Computed values

Within r²SCAN, oxygen vacancy (V_O) close to the interface between amorphous SiO2 and amorphous InGaZnO4 (model 2) (a-InGaZnO4 side, 1.2 Å from interface 1, local coordination 1 In + 2 Zn) (remark: one site in one model; one charge is only metastable; the glass itself may hold the carrier; the defect moves or rebonds away from this site; a nearby site is lower; not converged with the cell's size; a lower structure may be missing; the same calculation in HSE06 missed its lab check) is found to have a Fermi level above the amorphous InGaZnO4 VBM at which charge states +2 and +1 have equal formation energy of 1.81 eV and a Fermi level above the amorphous InGaZnO4 VBM at which charge states +2 and 0 have equal formation energy of 1.55 eV.